MoB (I41/amd), (112) surface by r²SCAN => E$_{surf}$ 2.72 J m-2
Al$_2$SiAs$_2$Se$_2$(103) surface (P-42m, no. 111) by r²SCAN+rVV10 (remark: may be polar) => E$_{surf}$ 0.80 J m-2